the gas-phase reaction Ru(chd)(CO)2 + Si(OOH)(OSiH3)3 → RuH(OOSi(OSiH3)3)(chd)(CO)2 (second reactant: a molecular model of a hydroperoxide; surface modeled: silica; chd: 1,3-cyclohexadiene) was studied in transition-state theory with Eckart tunneling on ωB97M-V//ωB97X-D3(BJ) (remark: not checked against measurements), where its log10 k at 100 °C (high-pressure limit, k in cm³ molecule⁻¹ s⁻¹) equals -23.5, its log10 k at 200 °C (high-pressure limit, k in cm³ molecule⁻¹ s⁻¹) equals -22.3, its log10 k at 300 °C (high-pressure limit, k in cm³ molecule⁻¹ s⁻¹) equals -21.5 and its log10 k at 400 °C (high-pressure limit, k in cm³ molecule⁻¹ s⁻¹) equals -20.9.

gaseous MnO⁺ (quintet, cation of: manganese monoxide) was studied in ωB97X-D3(BJ), where its Hirshfeld charge of the manganese atom equals 1.14 e, its Hirshfeld charge of the oxygen atom equals -0.14 e, its Hirshfeld Nα − Nβ for the Mn atom equals 4.66 and its Hirshfeld Nα − Nβ for the O atom equals -0.66.

An O atom (bonded to 2 In and 2 Zn; 3.34 Å from the defect) at interstitial H (charge +1; as a hydroxyl; nearest metals Zn at 2.6 Å, In at 2.6 Å, In at 2.8 Å, Zn at 2.8 Å and Ga at 3.0 Å) in amorphous In-Ga-Zn oxide (In:Ga:Zn = 1:1:2) was studied in LAK on r2SCAN geometries (remark: such values missed their lab check; a learned potential made the glass; the sign means little, as η is near 1), where its ¹⁷O quadrupolar coupling constant C_Q equals -3.47 MHz.

Within r2SCAN ΔSCF on r2SCAN+rVV10 geometries, a surface Si atom (bonded to 3 Si, and to F of the adsorbate; level with the adsorbate-free surface's top heavy atom; one of 2 alike) beside reacted XeF2 (split into Xe (with no bond to the surface) and 2 × F (on Si)) on hydrogen-passivated Si(110) surface with one H per outermost Si atom (areal coverage of 0.80 per square nanometer) (remark: its lab check passed, but had no case like this; other products may be lower) is found to have a Si 2p3/2 core-level binding energy (CLBE, from the surface's pre-adsorption vacuum level, aligned to one measured peak) of 105.02 eV, an EB(Si 2p3/2) − EB(substrate Si 2p3/2) of 1.14 eV, a ΔBE_initial(Si 2p3/2) vs. substrate peak of 0.66 eV and a final-state term of ΔEB(Si 2p3/2) relative to the substrate peak of 0.48 eV.

the gas-phase ion-pair formation e⁻ + SiMe3(nPr) → SiMe3⁺ + nPr⁻ + e⁻ was studied in B2GP-PLYP-D3(BJ)//ωB97X-D3(BJ) (remark: not checked against measurements), where its thermochemical threshold Eth(0 K) equals 10.01 eV.

Within r2SCAN ΔSCF, the O interstitial (Oᵢ) in cubic indium monophosphide (space group #216) (charge 0, atom: P with 1 O at 1.58 Å and 3 In at 2.53 to 2.55 Å, 1.6 Å from the defect) (remark: such values missed their lab check, which had only other elements; one k-point can split like atoms by about 0.3 eV) is found to have a P 2p XPS chemical shift relative to the defect-free host of 1.04 eV, an initial-state contribution to the P 2p core-level shift relative to the perfect crystal of 0.76 eV and a core-hole screening component of the phosphorus 2p XPS chemical shift vs. the defect-free crystal of 0.28 eV.

the gas-phase reaction Mg(dmap)2 → Mg(dmap) + dmap (dmap: 1-dimethylamino-2-propoxo) was studied in a collision-limit estimate on CCSD(T)//PBE0-D3(BJ) (remark: not checked against measurements), where its log₁₀ of the upper-bound high-pressure-limit rate coefficient in s⁻¹ at 200 °C equals -34.7, its log₁₀ of the upper-bound high-pressure-limit rate coefficient in s⁻¹ at 300 °C equals -24.8 and its log₁₀ of the upper-bound high-pressure-limit rate coefficient in s⁻¹ at 400 °C equals -17.9.

The removal of one surface atom as TiCl4(g) on hydroxylated anatase TiO2(001), with 4.7 terminal OH per nm², after replacing 4.7 OH per nm² by Cl (1.28 nm² cell) was studied in HSE06//r2SCAN+rVV10 (remark: not checked against measurements; an upper bound), where its E_rem, lowest value among the sites found, any ligands sourced from the surface equals 3.64 eV.

Within RPBE ΔSCF on r2SCAN+rVV10 geometries, an O atom (in CH3O2S; bonded to S, and to Co of the surface) of reacted MeSO3H (split into CH3O2S (on Co) and OH (on Co)) on bare Co(0001) (coverage 1.19 per nm²) (remark: not checked against measurements; other products may be lower) is found to have a core-level O 1s binding-energy shift (relative to O bonded to S in gaseous MeSO3H, after adding the adsorbate-free surface's work function) of -2.63 eV.

Within PBEsol ΔSCF on r2SCAN+rVV10 geometries, a surface Cu atom (bonded to 8 Cu, and to 2 O of the adsorbate; 0.1 Å above the adsorbate-free surface's top heavy atom; one of 2 alike) beside reacted O3 (split into O (on Cu) and O2 (on Cu)) on bare Cu(100) surface (areal coverage of 0.99 per square nanometer) (remark: other products may be lower) is found to have a BE(Cu 2p3/2) relative to the Fermi edge with single-line experimental calibration of 932.08 eV and an EB(Cu 2p3/2) − EB(substrate Cu 2p3/2) of -0.73 eV.

Within r2SCAN+rVV10//rev-vdW-DF2, the reaction MoHCp(CO)3(g) → Mo(s) + 5/2 C2H2(g) + 3 CO(g) + 1/2 H2(g) (remark: this method missed its lab check, putting depositions too far uphill) is found to have a reaction energy (electronic) of 8.58 eV, a free energy change of the reaction at 200 °C, 1 bar of each gas of 4.53 eV, a free energy change of the reaction at 300 °C, 1 bar of each gas of 3.77 eV and a free energy change of the reaction at 400 °C, 1 bar of each gas of 3.01 eV.

The band of the Al-O stretch of OH bonded to two Al and Hf (mixed with the skeletal bend at Al bonded to six O; the higher in wavenumber of 2 such; one mode per cell) at the reacting site after the step O-H* + O-HfCl3* → (O)2HfCl2* + HCl (earlier: HfCl4 binds at O-H and loses Cl as HCl) on OH-terminated α-Al₂O₃(0001) with 15.3 bridging OH nm⁻² (1.4 nm² supercell) was studied in r2SCAN+rVV10 (remark: not checked against measurements; the product may have lower forms; less sure, as it couples to atoms that were held), where its infrared intensity per cell for polarization perpendicular to the surface equals 16 km/mol.

The (110) surface of moly disilicide (C11b structure, unreconstructed) was studied in r2SCAN+rVV10 on rescaled PBEsol geometries (remark: not checked against measurements), where its surface energy equals 2.57 J/m^2.

Within PBE0-D3(BJ)//ωB97X-D3(BJ), the gas-phase dissociative electron attachment e⁻ + SnH2(NMe2)2 → SnH2(NMe2) + NMe2⁻ (remark: not checked against measurements) is found to have a thermochemical threshold Eth(0 K) of 1.89 eV.

Within HSE06, a Sn-for-Cu substitution (Sn_Cu) in cuprite red copper oxide is found to have a minimum Sn–O interatomic distance in charge state +1 of 2.20 angstrom, a magnitude of the Sn displacement from its lattice site for defect charge +1 of 0.04 angstrom, a minimum Sn–O interatomic distance in charge state 0 of 2.27 angstrom, a magnitude of the Sn displacement from its lattice site for defect charge 0 of 0.01 angstrom, a minimum Sn–O interatomic distance in charge state -1 of 2.30 angstrom and a magnitude of the Sn displacement from its lattice site for defect charge -1 of 0.01 angstrom.

TiRe (space group Pm-3m) ((111) top surface, current in that plane and perpendicular to [10-1], single crystal with fully diffuse surfaces) was studied in r2SCAN + a Boltzmann size-effect model (remark: not checked against measurements; its bulk resistivity comes from a calculation that missed its lab check), where its line resistivity at 295 K (5 nm CD, aspect ratio 1) equals 18.8 micro-ohm cm, its line resistivity at 295 K (10 nm CD, aspect ratio 1) equals 12.7 micro-ohm cm and its line resistivity at 295 K (20 nm CD, aspect ratio 1) equals 9.53 micro-ohm cm.